DFT results

bare α-Al₂O₃ (0001) substrate, C atom (in C2H5Zn; bonded to 2 H, C and Zn) of reacted ZnEt2 (split into C2H5Zn (on O) and C2H5 (on Al)), at a coverage of 0.73/nm² by r2SCAN+rVV10 (remark: other products may be lower) => length of the C–H bond 1.09 Å, d_C-C 1.53 Å, length of the C–Zn bond 1.95 Å, vertical distance above the highest heavy atom of the adsorbate-free surface 3.0 Å
otherwise hydrogen-terminated 4H-SiC(0001̄) surface with steps one bilayer high, reaction SiH2Cl* + H* → SiH2* + HCl(g) (elimination from an adsorbed fragment; the group's Cl leaves with the other site's H, and its Si atom bonds to that site) at two neighbouring atoms of a step's edge (Si-SiH2Cl and Si-H), in-plane supercell area 2.62 nm² by HSE06-D3(BJ)//r2SCAN+rVV10 (remark: not checked against measurements) => ΔE_rxn (separated products) 2.40 eV, energy of reaction to the adsorbed products (desorption not included) 2.09 eV, desorption energy of the gaseous product 0.31 eV
interstitial O near the interfaces of the HfO₂/SiO₂ stack on Si(001), 1.4 Å into the amorphous SiO2 from interface 1, the upper (001) face of Si against SiO2, bonded to 2 Si at charge 0, Fermi level at the VBM of Si, against O2 molecules by r²SCAN (remark: one site in one model; the defect moves or rebonds away from this site; not converged with the cell's size; not checked against measurements) => E_f (q = 0) -4.58 eV
an isolated pair of neutral He and Lu atoms, lowest electronic state found, head-on collision, by centre-of-mass energy by scalar-relativistic PBE0 (remark: not checked against measurements) => minimum interatomic separation R_min in a collision at 1000 eV 0.2939 Å, minimum interatomic separation R_min in a collision at 3000 eV 0.1811 Å
the reaction CH3C(O)CC(CH3)O* → CH3CCC(CH3)O* + O* on Ru/Si-terminated CsCl-type RuSi(110) by RPBE//rev-vdW-DF2 => ETS − EIS, with the adsorbed reactant as initial state 1.62 eV
PbPdCa (Pnma, #62), crystal structure from r2SCAN, cell edges b, a, c in order of increasing length by r²SCAN => vF (Fermi-surface average) 5.82 ×10⁵ m/s
hydrogen-terminated diamond (111) surface with one H on each surface C, band of the Mo-Cl stretch of Cl bonded to Mo (mixed with the skeletal bend at Mo bonded to C, Cl and two O; one mode per cell) at the reacting site after the step C-H* + MoO2Cl2 → C-MoO2Cl* + HCl, 0.9 nm² per periodic cell by GGA-PBEsol (remark: not checked against measurements; the product may have lower forms) => IR intensity per cell with the field normal to the surface 11 km/mol
O vacancy close to the o-Hf₀.₅Zr₀.₅O₂(100)/a-SiO₂ heterointerface, 0.3 Å into the orthorhombic Hf0.5Zr0.5O2 from interface 1, total charge 0, reaction: the O vacancy + H2 → 2 H on its cations by HSE06 + transition-state theory with a kT/h prefactor (remark: one path at one site in one model; the bonds that change differ from those named; not checked against measurements) => log10 k_−1 (k_−1 in s⁻¹, reverse step, ZPE-corrected) at 125 °C -7.6, log10 k_−1 (k_−1 in s⁻¹, reverse step, ZPE-corrected) at 400 °C 1.0
an extra Cu atom in amorphous MgAl2O4, charge 0, mean over cells' lowest sites by DD-PBE0 on r2SCAN geometries (remark: not checked against measurements; a learned potential made the glass) => solution energy relative to a free Cu atom -0.15 eV
H₂O adsorption on NH₂- and H-covered Si(100)-2×1, one NH₂ and one H per dimer, all NH₂ on the same side of the row, coverage 0.85 × 10¹⁴ cm⁻², molecular state by rev-vdW-DF2//r2SCAN+rVV10 (remark: not checked against measurements) => adsorption energy, defined as E(adsorbate/surface) − E(surface) − E(free adsorbate) -0.50 eV
bare CsCl-type RhAl(110) with an atomically flat surface, 1×1 surface unit cell by PBEsol + Boltzmann transport (remark: the same calculation in r2SCAN missed its lab check on pure metals) => 1 − p, with p the Fuchs specularity parameter (0 for specular reflection) 0.107, Δρ·d per surface, thick-film limit, averaged over current directions 2.95 μΩ cm nm, Δρ·d per surface, thick-film limit, I ∥ [001] 1.84 μΩ cm nm, Δρ·d per surface, thick-film limit, I ∥ [11̄0] 4.09 μΩ cm nm, diffuse fraction (1 − p) for the unrelaxed atomic positions, 0 for mirror-like reflection 0.100, (ρ_film − ρ0)·t/2 for a thick film with two identical, totally diffuse surfaces 27.70 μΩ cm nm
otherwise clean Si(001)-2×1, reaction Cl* + H* → HCl(g) (recombinative desorption) at neighbouring atoms of two dimers in one row (Si-Cl and Ge-H), 2.36 nm² cell by r2SCAN+rVV10 (remark: the reference surface relaxed to a lower form) => ZPE contribution to the reaction energy, taken to the separated products -0.08 eV
gas-phase fragmentation of the Zr(GeH₃)Cl₃⁻ anion to Cl⁻ and neutral Zr(GeH₃)Cl₂ by ωB97M-V//ωB97X-D3(BJ) (remark: not checked against measurements) => ΔE_diss(0 K) 3.41 eV
reaction CH₃C(CH)OH* + O* → CH₃C(C)OH* + OH* on the Ru(0001) surface by RPBE//rev-vdW-DF2 (remark: not checked against measurements) => surface reaction energy ΔE, each adsorbate in its own cell 0.03 eV
P42/nmc HfO₂ containing 6.25% uncompensated V_O per O site, supercell of Hf₃₂O₆₀, σij = 0 for all components by GGA-PBEsol (remark: the same calculation in r2SCAN+rVV10 missed its lab check; the tetragonal cell is distorted, and is tetragonal only on average) => total energy difference with respect to the polar Pca2_1 polymorph 52.1 meV per formula unit
rutile-type TiO₂–HfO₂ superlattice with (001) interfaces, 1 and 1 cation planes in turn, stress-free, space group Cmm2, the ideal rutile cell's axes a ≤ b by GGA-PBEsol (remark: not checked against measurements; the cell is polar, so this may be a frozen ferroelectric's response; its symmetry isn't settled; undoped rutile TiO2 comes out much too soft) => ionic polarization calculated from formal charges 22.5 μC cm⁻²
the aqueous conversion of [Ni(H2NSO3)(H2O)5]⁺ (octahedral, triplet, ligand bound by 1 amide N) to [Ni(H2NSO3)(H2O)4]⁺ (octahedral, triplet, ligand bound by 1 amide N and 1 sulfuryl O), balanced by liquid water; ligand, in any protonation state: sulfamate by r2SCAN-D4/SMD//B3LYP-D4 with no outer waters (remark: not checked against measurements; a structure keeps a stray imaginary mode) => standard free energy change ΔG° at 25 °C 17.9 kJ mol⁻¹
tetragonal SnO₂ (P42/mnm) doped with 8.6×10²⁰ cm⁻³ H (1.56% of the O sites), periodically doped with neutral impurities, r2SCAN cell parameters from before doping by r²SCAN (remark: the same calculation in HSE06 missed its lab check) => relative change in optical effective mass due to spin-orbit coupling for the undoped host with rigid bands at the same electron density 0.0 %
α-cristobalite SiO2(101) with 4.9 single silanols per nm², etch step (*O)2SiF2 + CF2(g) → (*O)SiF2-CF2-*O (CF2 inserting into the Si-O back bond; once the site has reacted with 1 HF), 1.63 nm² cell by ωB97M-V//r2SCAN+rVV10 (remark: r2SCAN+rVV10 missed its lab check on barriers) => activation barrier relative to the adsorbed state 0.79 eV, energy of the transition state relative to the isolated reactants 0.45 eV, transition-state energy relative to the final state, ETS − EFS 1.25 eV
InGaZnO₄ (amorphous, bare surface), Ta atom (bonded to 5 N, and to O of the surface) of intact adsorbed Ta(NMe2)5, at a coverage of 0.86/nm² by r2SCAN ΔSCF on r2SCAN+rVV10 geometries (remark: its lab check passed, but had no case like this; one small patch, and a learned potential made the glass; partly dissociated, with a bond stretched by over 18%; its calibration, in a metal, may not carry over; at best metastable, as a reacted form is lower; a bond of the surface opens; less sure for a transition metal in a compound) => binding energy Eb of the tantalum 4f7/2 level with respect to the vacuum level of the surface without adsorbates (calibrated to one measured line) 30.67 eV
clean TiN(100) surface, reaction Mo(PhEt)2 → C16H19Mo* + H* (by C-H scission, on the surface's metal atoms; Mo(PhEt)2 = bis(ethylbenzene)molybdenum) at a full inhibitor layer of pyridine (bound by pyridine → C5H4N* + ½ H2; 4.5 per nm²), supercell area 1.78 nm², p_gas = 10 Pa by transition-state theory on r2SCAN+rVV10 (remark: not checked against measurements; a structure isn't fully relaxed; its electronic state is in doubt; other bonds change too; the inhibitors move aside, over an unknown barrier; with estimated vibrations) => log10 of the net rate per site in s⁻¹ at 150 °C, ignoring competing reactions -24.1, log10 of the net rate per site in s⁻¹ at 250 °C, ignoring competing reactions -19.9, log10 of the net rate per site in s⁻¹ at 350 °C, ignoring competing reactions -16.9
amorphous phase of In-Ga-Zn-O with 1:1:2 cation stoichiometry, Ga atom (bonded to 4 O; 3.45 Å from the defect) at an O vacancy holding one H (charge -1; as H on metal; the missing O was bonded to 1 In, 1 Ga and 2 Zn; nearest metals Zn at 2.1 Å, In at 2.3 Å, Zn at 2.3 Å, Ga at 2.5 Å and Ga at 3.4 Å) by r²SCAN (remark: such values missed their lab check; a learned potential made the glass; metals trap two of the electrons, and in HSE06 such forms are almost never as stable as charge +1; includes a lasting rearrangement of the glass) => ⁷¹Ga NMR quadrupolar coupling parameter C_Q 28.1 MHz, asymmetry parameter η of the electric field gradient tensor 0.38
wurtzite zinc oxide, Sn substitutional on Zn, q = +2, defect density 1×10²⁰ cm⁻³, without phonon-carrier scattering, orientational average by r2SCAN + T-matrix and Boltzmann transport (remark: this method missed its lab check on dopants that give free carriers; the defect's scattering is probably a little low; the change in the bonds probably reaches beyond the atoms calculated) => lattice thermal conductivity reduction at 300 K 32 %, additional thermal resistivity at 300 K 9.8 m K/kW
rock-salt MgO supercell with 1 of its 16 Mg atoms replaced by Be, Cm phase, (001) film biaxially strained by +1%, pseudocubic setting with a ≤ b by LDA (remark: the same calculation in r2SCAN+rVV10 missed its lab check; r2SCAN+rVV10 missed a lab check of how strain shifts anatase's soft mode) => soft-mode frequency along the a axis 381 cm^-1, soft-mode frequency along the b axis 381 cm^-1, soft-mode frequency along the c axis 406 cm^-1, soft-mode fraction of the ionic dielectric tensor component ε_ion,aa 0.16, relative weight of the soft mode in the phonon part of the permittivity (E ∥ b) 0.16, Δε_soft/ε_ion along c 0.21